Computed values

Ti₃SnPb₂O₉ in P3̄m1
functional: r2SCAN
atomic volume: 12.1 Å^3/atom